Simulation summary

According to rev-vdW-DF2, Ag substituting for one Ni atom in the outermost layer of the ferromagnetic Ni(100) surface has a height of Ag relative to the top atomic plane of the clean surface of 0.48 Å, a displacement Δr of Ag from its nominal lattice site of 0.48 Å, a nearest-neighbor Ag–Ni distance of 2.58 Å, a Bader charge on Ag of -0.07 e, a change in the total magnetic moment of the slab of -1.0 Bohr magnetons and a Δr$_{max}$ (host atoms) of 0.06 Å. According to DD-r²SCAN, a nearest-neighbor $\mathrm{B_{Si}}$–$\mathrm{Al_{Si}}$ pair in diamond cubic Si (Fd-3m, cubic) (net spin 1 μB at charge -1 and 0 μB at charge -2) (remark: the pair isn't bound at some charges; such values missed their lab check) has a vertical emission energy for recombination of a conduction band electron with the defect in charge state -1 of 0.53 eV and a vertical excitation energy from the VBM to the defect level, initial charge state -1 of 0.62 eV. At the ωB97M-V/SMD//B3LYP-D4 level, the water-phase oxidation of Si-Si in the silicon model cluster SiHF$_2$-SiH$_3$ by H$_2$O$_2$ with the F⁻ anion (3 further explicit waters, etchant at 1 mol/L, its parts already together, multistep oxidation) (remark: this method missed its lab check) shows a reactant complex (RC) electronic energy relative to infinitely separated reactants of -39.1 kJ mol⁻¹, an electronic energy of formation of the first intermediate (adduct) from the isolated reactants of -41.1 kJ mol⁻¹, a relative electronic energy of TS2 (3 H transfers, separated reactants as zero) of -12.2 kJ mol⁻¹, an electronic energy of the addition intermediate Int2 relative to the separated-reactant asymptote of -44.4 kJ mol⁻¹, an electronic energy of the third transition state relative to the separated reactants (Si-O forms, Si-Si breaks, O-O breaks and 3 H transfers) of -3.1 kJ/mol and a ΔE$_{elec}$ of the product complex vs. separated reactants of -631.6 kJ mol⁻¹. At the PBE0-D3(BJ)//ωB97X-D3(BJ) level, the gas-phase reaction HfCp2Cl2 + cyclo[NHSiH2NHSiH2] → Hf(NHSiH2NHSiH2(cyclo[CHCHCHCHCH]))CpCl2 (second reactant: a molecular model of a silazane ring of two Si; surface modeled: silicon nitride) (remark: not checked against measurements; the new group bends back onto the metal, which a surface may not allow; a structure keeps a stray imaginary mode) shows a Δ$_r$H(298 K) of -28.8 kJ mol⁻¹. According to LAK on r²SCAN geometries, InAlP$_2$:Mg (P-4m2, 12.5% of In sites, [Mg] = 1.4×10²¹ cm⁻³) (ordered alloy, periodic array of neutral dopants, at the undoped r2SCAN lattice, no spin-orbit coupling) (remark: not checked against measurements) has an E$_c$(0.21 of Γ→Z) − E$_{CBM}$ in the undoped host of 0.137 eV, a doping-induced change in the energy of the electron valley at 0.21 along the Γ→Z line above the conduction band edge of -0.031 eV, an E$_C$,R − E$_{CBM}$ (undoped host) of 0.324 eV and a doped-minus-undoped energy of the conduction valley at R relative to the conduction band edge of 0.024 eV. Measurements on GaP (F-43m) find a defect level above the valence band of 0.41 eV (for Co, deep acceptor) and a defect level below the conduction band of 0.33 eV (for Co, acceptor, one of two levels). At the DFT-HSE06 level, $\mathrm{Co_{Ga}}$ in zinc-blende GaP (net spin 2 μB at charge 0 and 3 μB at charge -1) (remark: depends on the cell's size) shows a (0/−) acceptor level above the valence band of 0.16 eV and a (0/−) acceptor level below the conduction band of 2.10 eV. According to DFT-HSE06, a Si dangling bond (backed by two Si and one Ge) with N in place of the Si near the interface of SiO2 on Si0.5Ge0.5(001) strained to Si (0.8 Å into the Si0.5Ge0.5 from interface 2) (remark: one site in one model; not checked against measurements) has a passivation reaction energy (negative if exothermic) exchanging atoms with N2 molecules and Si (Fermi level at mid-gap of Si0.5Ge0.5) of -0.14 eV. According to ωB97M-V//ωB97X-D3(BJ), the gas-phase ligand exchange TiCpCl3 + Al(CH3)3 → Ti(CH3)Cl3 + Al(CH3)2Cp has an Eckart tunnelling correction κ for the highest-energy TS at 100 °C of 1, an Eckart tunnelling correction κ for the highest-energy TS at 200 °C of 1, an Eckart tunnelling correction κ for the highest-energy TS at 300 °C of 1 and an Eckart tunnelling correction κ for the highest-energy TS at 400 °C of 1. According to optB88-vdW//rev-vdW-DF2, the reaction Ir(EtCp)* + O* → Ir* + cyclo[C(CH2CH3)(O)CHCHCHCH]* on Ir(100) (remark: this method puts whole depositions too far uphill) has a ΔE$_r$ (each adsorbed species calculated separately) of 0.71 eV. According to DFT-r2SCAN, polar orthorhombic (Pca21) HfO2 with Ba on 3.12% of the cation sites and W on 3.12% of the cation sites (stress-free, one quasi-random Hf30BaWO64 cell, single domain, axis 1 the long one and 3 along the polarization as counted from fluorite) (remark: not checked against measurements) has a piezoelectric charge constant d33 of -2.2 pm/V, a piezoelectric charge constant d31 of -9.1 pm/V, a piezoelectric charge constant d32 of -0.8 pm/V, a piezoelectric charge constant d15 of -5.1 pm/V, a piezoelectric charge constant d24 of 7.6 pm/V and an effective d33,f of a film clamped by its substrate, along c of -4.47 pm/V. According to DFT-HSE06, $\mathrm{Ru_{Ti}}$ in rutile TiO$_2$ (net spin 1 μB at charge +3 and 2 μB at charge +2) (remark: depends on the cell's size; the host also self-traps holes; from an extrapolated curve; such barriers missed their lab check, and real ones can be far lower) has an E$_b$,p (classical, CC diagram, q = +2 before capture) of 0.04 eV and a Marcus barrier for hole capture in charge state +2 of 0.04 eV. According to DFT-r2SCAN, $\mathrm{Be_{Si}}$ in 3C-SiC (net spin 1 μB at charge -1 and 0 μB at charge -2) (remark: from an extrapolated curve; such values missed their lab check) has a structural relaxation energy of the q = -1 state from the atomic positions of the q = -2 state of 0.46 eV and a Huang–Rhys factor in charge state -1, starting from the geometry of charge state -2 of 8.0. At the DFT-r2SCAN level, O segregant at the N-terminated Ir(111)/TiN(111) coincidence interface (most stable interstitial site that displaces no host atom, one solute atom per 1.02 nm², matched at 16:13 surface cells, rotated by 13.9°, TiN strained by 0.8% and 0.8%) (remark: not checked against measurements; an idealized interface, with no sites tried inside the TiN) shows a dopant or impurity segregation energy, bulk Ir substitutional site as zero (negative if trapped) of -2.24 eV. At the DFT-HSE06 level, a nearest-neighbor $\mathrm{V_{Ga}}$–$\mathrm{Se_{As}}$ pair in zinc-blende GaAs (charge 0, spin 1, about Cs symmetry) (remark: the ground state is unsure) shows a sum of As atomic spin populations of 1.71 electrons, a sum of Ga atomic spin populations of 0.28 electrons and a sum of Se atomic spin populations of 0.01 electrons. According to HSE06-D3(BJ)//r²SCAN+rVV10, the etch step *Al + *NH2 + HF(g) → *Al-F + NH3(g) (HF turning NH2 into NH3; once the site has reacted with 2 HF) on clean AlN(10-10) (0.93 nm² cell) has a computed pre-reaction bandgap of the thin slab with surface states of 3.98 eV, a pre-reaction highest occupied energy level of the slab with respect to vacuum of -7.23 eV, a LUMO level of the slab before the etch step (E$_{vac}$ = 0) of -3.25 eV, a computed electronic gap of the thin product slab (surface states included, no gas-phase products present) of 3.99 eV, a highest occupied energy level of the slab relative to vacuum after the reaction step and removal of any gaseous product of -7.62 eV and an E$_{LUMO}$ − E$_{vac}$ of the slab (after the step, any gaseous product desorbed) of -3.63 eV. According to rev-vdW-DF2//r²SCAN+rVV10, the etch step *WOCl2 + *Cl → WOCl3(g) (the W is an adatom, and takes Cl from the terrace) on W(110) with 5.3 Cl per nm² on its terrace (1.13 nm² cell) (remark: not checked against measurements; a higher saddle may lie on the way; the open-shell product is less sure; the saddle may be that of another motion) has an effective activation energy E$_a$,eff (largest uphill climb from any state to a later one, desorption included) of 4.68 eV. According to harmonic transition-state theory on RPBE//rev-vdW-DF2, SiHCl$_3$* → SiCl$_3$* + H* on Ni/Si-terminated NiSi(111) with 0.6 iPr-dad per nm² (1.54 nm² cell, iPr-dad: 1,4-diisopropyl-1,4-diazabutadiene) (remark: may be too fast, as any rise to the separated fragments isn't counted) has a log10 of the reactive sticking probability at 300 °C, assuming no blocking by the layer of -9.7. At the PBEsol ΔSCF on r²SCAN+rVV10 geometries level, a C atom (bonded to H and 2 C, and to Rh of the surface; one of 3 alike) of intact adsorbed pyridine on pristine rhodium (111) substrate (coverage 1.01 per nm²) (remark: not checked against measurements) shows a core-level C 1s binding-energy shift (relative to C bonded to H and 2 C in gaseous pyridine, a mean over 3 such atoms, after adding the adsorbate-free surface's work function) of -1.35 eV. At the rev-vdW-DF2 level, an adsorbed Mo monomer on graphene (unreacted with the surface) (remark: the same calculation in r2SCAN+rVV10 missed its lab check) shows an E$_b$ = E$_{slab}$ + E$_{atom}$ − E$_{slab}$+atom of 0.48 eV. At the DFT-HSE06 level, a nearest-neighbor $\mathrm{Zr_{Hf}}$–$\mathrm{Nb_{Hf}}$ pair in monoclinic HfO$_2$ (P2$_1$/c, monoclinic) (charge 0, spin 1/2, about C1 symmetry, nucleus: Nb with 7 O at 2.00 to 2.26 Å, part of the defect and with the most spin) shows a Voronoi spin population of the atom of 0.773 electrons, a s contribution to the site's PAW-sphere spin magnetisation of 0.006 electrons, a p-orbital spin population in the atom's PAW sphere of 0.007 electrons and a d contribution to the site's PAW-sphere spin magnetisation of 0.758 electrons. According to optB88-vdW//rev-vdW-DF2, the surface reaction CH$_3$OH_ads → CH$_2$OH_ads + H_ads on Ru(10-15) with 8.9 × 10¹⁴ cm⁻² of preadsorbed CO (1.35 nm² cell) (remark: not checked against measurements; the search may have missed a lower arrangement of the layer) has a ΔE$_r$ (each adsorbed species calculated separately) of 0.45 eV. At the DFT-PBEsol level, antipolar orthorhombic Hf$_{0.5}$Zr$_{0.5}$O$_2$ (Pbca) with 3.12% N substitution on the anion sublattice and 1.56% compensating vacancies on the O sublattice (clamped to the polar phase's (111) plane at +2% biaxial strain, in its own lowest orientation, one quasi-random Hf16Zr16O61N2 cell) (remark: not checked against measurements) shows an energy relative to the polar o-phase (Pca2_1) film of -3.8 meV per formula unit. At the r²SCAN+rVV10 level, the Mn_n cluster (n = 2) on silylated α-cristobalite SiO$_2$(101) (OSiMe3 coverage 2.4 nm⁻², OH coverage 2.4 nm⁻²) (lowest form found, unreacted with the surface) (remark: this method missed its lab check; may include a change of the surface itself; an atom lies within the surface; rests on an intact structure that is metastable against reacting with the surface) shows an E$_b$ = (E$_{slab}$ + n E$_{atom}$ − E$_{cluster}$/slab)/n of 0.66 eV. According to RPBE on r²SCAN+rVV10 geometries, a shorted capacitor of tetragonal (P4mm) PbTiO3 (001) between Pt(001) electrodes (17 cation planes thick, ending in TiO2, fcc Pt strained to fit the film, abrupt single-domain model, with Al in place of all the outermost cations at its top interface, polarized toward the top interface) (remark: not checked against measurements; carriers spilled into the film in r2SCAN+rVV10, so barriers and fields reflect a pinned band edge, not the interface) has an out-of-plane electric field in the film (negative when opposite to the polarization) of -2.5 MV/cm.